NaLi₂AuO₂ (Pnnm, #58) by r2SCAN + SOC => valence-band spin-splitting energy 0.00 meV, VB spin-splitting coefficient α 0.00 eV Å, spin splitting of the conduction band 0.00 meV, coefficient α of the linear-in-k spin splitting in the conduction band 0.00 eV Å
RuSeS (Fdd2, #43) by r2SCAN + SOC => valence-band spin-splitting energy 2 meV, spin splitting of the conduction band 2 meV
ordered Ga₀.₅Al₀.₅Br₂ (Pnna, #52) by r2SCAN + SOC => valence-band spin-splitting energy 0.00 meV, VB spin-splitting coefficient α 0.00 eV Å, spin splitting of the conduction band 0.00 meV, coefficient α of the linear-in-k spin splitting in the conduction band 0.00 eV Å
K2HfSi3O9 (P63/m) by r2SCAN + SOC => valence-band spin-splitting energy 0.00 meV, VB spin-splitting coefficient α 0.00 eV Å, spin splitting of the conduction band 0.00 meV, coefficient α of the linear-in-k spin splitting in the conduction band 0.00 eV Å